compound & symmetry & method & theoretical energy band gap [eV] \\
\hline
Pt$_{6}$ZnAl & P4/mmm & r2SCAN meta-GGA & 0.00 \\
FeW$_{4}$(N$_{3}$)$_{23}$NF & P1 & HSE06 hybrid DFT & 1.82 \\
ZnC2O4·2H2O & C2/c & HSE06 hybrid DFT & 5.06 \\
Ba$_{2}$TeSe & R-3m & HSE06 hybrid DFT & 2.39 \\